Computed values

Formula & Symmetry & Case & Functional & Remark & Result \\
\hline
cubic NbNiSn & F-43m & (110)-oriented surface, d_slab = 10.5 Å & optB86b-vdW & - & work function 4.70 eV \\
Sc3AsTe & P21/m & Bi substituting for Sc (12-fold site), 1 in 18 & HSE03 & - & density of states within about 0.4 eV of the Fermi level 0.572 states/eV per atom \\
Ta3Ga2N & P4132 & P substituting for N, 25% P & r2SCAN meta-GGA & - & lattice constant a 7.087 Å; mean distance from the doped site to its 6 nearest neighbours 2.389 Å; change in volume per atom 4.673 % \\
monoclinic Ge₅Si₂C & Cm & neutral germanium-on-silicon antisite defect (site 2 of 2), 32-atom supercell, referenced to the pure elements & HSE06 hybrid DFT & doubtful: it includes the strain energy of another functional's geometry & formation energy 0.08 eV \\
orthorhombic Co₅Cu₂ & Immm & (100)-oriented surface, d_slab = 4.9 Å & DFT (PBEsol) & - & surface energy 2.58 J/m2 \\
rhombohedral Ca₃GeN₃ & R-3 & phosphorus atom occupying a nitrogen lattice site, site fraction 1/12 & r2SCAN meta-GGA & - & lattice constant a 9.291 Å; lattice constant c 9.451 Å; mean distance from the doped site to its nearest neighbour 2.274 Å; change in volume per atom 5.071 % \\
tetragonal FeCoPtNi & I-4m2 & (100)-oriented surface, d_slab = 5.5 Å & HSE06 hybrid DFT & doubtful: it includes the strain energy of another functional's geometry & surface energy 1.82 J/m2 \\
rock-salt ZrC & - & boron atom occupying a carbon lattice site, site fraction 1/16 & DFT (PBEsol) & - & density of states within about 0.4 eV of the Fermi level 0.183 states/eV per atom \\
hexagonal Ti₂TaCu₆ & P6/mmm & lithium atom occupying a copper lattice site, with 16.7% lithium & r2SCAN+SOC & - & density of states within about 0.4 eV of the Fermi level 0.573 states/eV per atom \\
trigonal MgPd₃Cu₂ & P-3m1 & (10-10)-oriented surface, d_slab = 3.7 Å & DFT (PBEsol) & doubtful & density of states within about 0.2 eV of the Fermi level 0.413 states/eV per atom \\
tetragonal ScPt₂In & P4/mmm & (110)-oriented surface, d_slab = 12.1 Å & DFT-LDA & doubtful & density of states within about 0.2 eV of the Fermi level 0.468 states/eV per atom \\
monoclinic TiGe₃O₈ & P2/m & neutral titanium vacancy, 48-atom supercell, referenced to the pure elements & HSE06 hybrid DFT & doubtful: it includes the strain energy of another functional's geometry & formation energy 17.16 eV \\
InAl4P5 & I-4 & O substituting for P (next to 4 Al), 1 in 15 & DFT (PBEsol) & doubtful: the moment doesn't fit the electron count, so bands are partly filled on this k-mesh & net spin moment of the cell 0.644 μB; largest spin moment on one atom 0.018 μB \\
Na3Mn2SbO6 & C2/m & - & DFT-LDA & - & calculated widest gap near the Fermi level 0.318 eV; calculated gap between filled and empty levels 0.318 eV \\
triclinic InPS₂Se₂ & P1 & chlorine atom occupying a sulfur lattice site (site 1 of 2), site fraction 1/12 & r2SCAN+D3(BJ) & - & net spin moment of the cell 1 μB; largest spin moment on one atom 0.239 μB \\
rhombohedral CsLuTe₂ & R-3m & neutral cesium vacancy, 28-atom supercell, referenced to the pure elements & PET-OMat-S (machine-learned potential) & - & formation energy 1.78 eV \\
tetragonal ordered InP₀.₈As₀.₂ & I-4 & (100)-oriented surface, d_slab = 14.0 Å & HLE16 & - & electron affinity 4.23 eV \\
tetragonal Ta₂AuAl & P4mm & (110)-oriented surface, d_slab = 10.1 Å & HSE06 hybrid DFT & - & work function 4.48 eV \\
orthorhombic UWB₄ & Cmmm & - & MS0 & doubtful: it includes the strain energy of another functional's geometry & formation energy -0.37 eV/atom \\
MgSc2Al9 & P4/mmm & neutral Al-on-Mg antisite, 48-atom cell & HSE06 hybrid DFT & - & density of states within about 0.4 eV of the Fermi level 0.321 states/eV per atom \\
tetragonal CaRhN & P4₂/mmc & aluminum atom occupying a rhodium lattice site, site fraction 1/8 & HSE06 hybrid DFT & - & density of states within about 0.4 eV of the Fermi level 0.266 states/eV per atom \\
monoclinic PbGe₂Se₂Te & Cm & - & HSE06 hybrid DFT & - & calculated band gap 0.65 eV \\
ordered Sb₂Se₁.₅Te₁.₅ & - & neutral tellurium vacancy (site 1 of 3) in a sheet, 20-atom supercell, referenced to the pure elements & MACE-MPA-0 (machine-learned potential) & - & formation energy 1.07 eV \\
Ti2Te3 & C2/m & (100) surface, 18.0 Å film & rMS-RPBEl & - & density of states within about 0.2 eV of the Fermi level 0.682 states/eV per atom \\
B3N2As & I-4m2 & (100) surface, 8.5 Å film & HSE06 hybrid DFT & doubtful: the run may have ended in a false, metastable or unconverged electronic or spin state & calculated band gap 0.00 eV \\
delafossite LaCuO2 & R-3m & Cr substituting for Cu, 1 in 8 & DFT-LDA & - & net spin moment of the cell 5 μB \\
monoclinic Y₂Cu₂O₅ & C2/m & (010)-oriented surface, d_slab = 7.8 Å & MS-B86bl & doubtful: the gap is so narrow that the bands may be crossed or inverted & calculated band gap 0.13 eV \\
Sn2TiS4Te2 & C2/m & - & rVV10 & - & formation energy -0.54 eV/atom \\
trigonal CrFe₃Sb₄ & P-3m1 & bismuth atom occupying an antimony lattice site (next to 3 Cr and 3 Fe), site fraction 1/16 & PET-OMat-S (machine-learned potential) & - & substitution energy 0.76 eV \\
rhombohedral TiCr₃Te₈ & R-3m & - & r2SCAN+rVV10 & - & volume 27.1 Å³/atom \\
monoclinic Bi₂In₂Sb₂Te₉ & Cm & atomically thin sheet, 2L & HSE06+D3(BJ) & doubtful & electron affinity 4.84 eV \\
orthorhombic TiSi₃O₈ & Immm & - & TASK & - & calculated band gap 2.73 eV \\